## WN (space group P-6m2), on the lattice of WC
DFT (PBE) results
average distance from each atom to its closest neighbor: 2.209 Å
average distance from the N site to its 6 nearest neighbors: 2.209 Å

## Sc2Ge2Se5 (space group P-3m1, #164)
DFT-LDA results
remark: doubtful: it includes the strain energy of another functional's geometry
ΔH_f: -1.1 eV per atom